Within harmonic transition-state theory on rev-vdW-DF2, splitting of chemisorbed Mo(CH₂CCH₂) into a molybdenum adatom and adsorbed CH₂CCH₂ on Mo(321) (remark: this method missed its lab check on barriers) is found to have a log10 of the forward rate constant in s⁻¹ (200 °C) of 2.9, a log10 of the forward rate constant in s⁻¹ (300 °C) of 4.6, a log10 of the forward rate constant in s⁻¹ (400 °C) of 5.8 and a log10 of the backward rate constant in s⁻¹ (300 °C, per site at unit coverages) of 4.5. thermal ALD of Ru on Ru(0001) using RuF₅ and (CH₃)₃CNH₂ (doses: 10 Pa for 2 s then 100 Pa for 10 s, with 5 s purges) was studied in a mean-field microkinetic model on RPBE//rev-vdW-DF2 (worse than guessing on published processes) (remark: this model missed its lab check; no growth of Ru; that may be false, as this functional puts deposition too far uphill), where its net Ru growth per cycle (100 °C) equals 0.00 atoms/nm², its net Ru growth per cycle (200 °C) equals 0.00 atoms/nm², its net Ru growth per cycle (300 °C) equals 0.00 atoms/nm² and its net Ru growth per cycle (400 °C) equals 0.00 atoms/nm². Within r2SCAN meta-GGA, an O atom (bonded to 1 Ga and 3 Zn; 3.78 Å from the defect) at interstitial H (charge -1; as H on metal; nearest metals Zn at 1.7 Å, Ga at 1.8 Å, In at 2.6 Å, Ga at 3.2 Å and Zn at 3.2 Å) in amorphous In-Ga-Zn-O (In:Ga:Zn = 3:1:2) (remark: such values missed their lab check; a learned potential made the glass; usually not the lowest form at this charge) is found to have a quadrupole coupling C_Q of ¹⁷O of -0.80 MHz and a field-gradient asymmetry η of 0.46. the hcp Ru(0001) / 7.3 F atoms per nm² / CsCl-type NiAl(110) junction (listed from the bottom up, matched at 13:7 surface cells, strained by up to 1.1%, close-packed rows parallel) was studied in r2SCAN meta-GGA (remark: an idealized interface; a lower structure may exist), where its net Bader charge per area of the F equals -7.1 e/nm². interstitial H in amorphous In-Zn oxide (In:Zn = 1:2) (156-atom sample no. 1) was studied in DD-PBE0 (remark: a learned potential made the glass; the activation energy is too high, to judge by measurements), where its long-range migration barrier from the deepest site (charge +1) equals 1.23 eV. Within harmonic transition-state theory on RPBE//rev-vdW-DF2, the elementary step BHOC(CF₃)(CHC(CF₃)(O))* → BH* + hfac* over Cu(111) (hfac: hexafluoroacetylacetonate) is found to have a log10 of the forward rate constant in s⁻¹ (200 °C) of 9.7, a log10 of the forward rate constant in s⁻¹ (300 °C) of 10.5, a log10 of the forward rate constant in s⁻¹ (400 °C) of 11.0 and a log10 of the backward rate constant in s⁻¹ (300 °C, per site at unit coverages) of 10.3. Within PBE0-D3(BJ)/SMD//B3LYP-D4, the aqueous-phase hydrolysis of the Si-O linkage by water in the Si(OH)F₂-OSi(OH)₃ cluster representing SiO₂ (3 further explicit waters, in pure water, associative path) (remark: this method missed its lab check) is found to have a Gibbs energy barrier at 25 °C (largest rise from the reactants or any minimum reached first) of 50.1 kJ/mol and a log10 of the Eyring rate per bond in s⁻¹ (25 °C, in pure water) of 4.0. the elementary step AlH(CH₃)₂F* + RhF₅* → Rh(CH₃)F₅* + AlH(CH₃)F* on Al/Rh-terminated RhAl(110) was studied in r2SCAN+rVV10//rev-vdW-DF2 (remark: this method puts whole depositions too far uphill; a pose with a barely broken bond is lower), where its reaction energy (each species adsorbed separately) equals 0.83 eV.